DFT results

formula & space group & case & functional & remark & result & expt. \\
\hline
MoAlGe & Fdd2 & - & revTPSS & - & net magnetic moment μ 0.00 μ_B/atom & - \\
ordered WSe0.5S1.5 & P-6m2 & - & HSE06+D3 & - & computed minimum direct band gap 1.71 eV; computed SOC-corrected band gap 1.20 eV; ρ 8.70 g/cm^3; formation energy ΔEcp relative to the most competing phases 9 meV per atom & - \\
LuScO3 & R-3 & - & HSE06+D3 & - & enthalpy of formation -3.75 eV atom⁻¹ & - \\
In4As3Te & I-42m & - & r2SCAN+rVV10 & - & ρ 5.43 g/cm^3; formation energy ΔEcp relative to the most competing phases 109 meV per atom; atomization energy per atom 3.06 eV atom⁻¹; total DOS at the Fermi energy 0.30 per eV per atom & - \\
CaHfO3 & R3c & - & HSE06 & - & enthalpy of formation -3.45 eV atom⁻¹ & CaHfO3 (Pnma): formation enthalpy = -433 kcal/mol (298 K) \\
Ca2TiSnSi2O10 & P-1 & - & HSE06 & - & optical dielectric constant 3.37; lowest optical phonon frequency ω_opt(Γ) 70 cm^-1; highest optical phonon frequency for q → 0 including the nonanalytic term 1027 cm^-1 & - \\
GaHf2SbO8 & Immm & - & r2SCAN & - & net magnetic moment μ 0.00 μ_B/atom & - \\
Ag3TaS4 & I-42m & - & HSE06 & - & computed Eg 2.00 eV & - \\
trigonal Y2O2S & - & - & HSE06 & - & mean atomic volume 16.3 Å^3/atom & - \\
SbAs3 & R3 & - & r2SCAN+rVV10 & - & computed Eg 0.73 eV & - \\
KZrBi & P4/nmm & - & r2SCAN & the magnetic order is undecided & highest magnetic moment on any atom 0.89 Bohr magnetons; magnetisation μ0M 0.00 T; magnitude of the spin polarization at the Fermi level 0.00 %; ferromagnetic stabilization energy relative to the lowest competing magnetic order -2 meV per magnetic atom & - \\
LiZn2Ge(210) surface & Fm-3m & - & r2SCAN & perhaps lowered by a distortion & E_surf 0.10 J/m^2 & - \\
Hf2SnO6 & Pbcn & - & r2SCAN & - & enthalpy of formation -3.12 eV atom⁻¹ & - \\
RbNa2Sc(PO4)2 & P-3m1 & - & r2SCAN & - & ρ 3.35 g/cm^3; formation energy ΔEcp relative to the most competing phases 12 meV per atom; atomization energy per atom 5.34 eV atom⁻¹ & - \\
Lu2ScO3 & Pmmn & spin-orbit: if heavy & the bands' velocities (r2SCAN, with PBEsol's spin-orbit correction) & - & plasma energy ħω_p calculated with r2SCAN, including any SOC shift 2.31 eV & - \\
Fe5O8 & Cc & - & r2SCAN+U & - & shear modulus of elasticity 61 GPa; E 164 GPa & - \\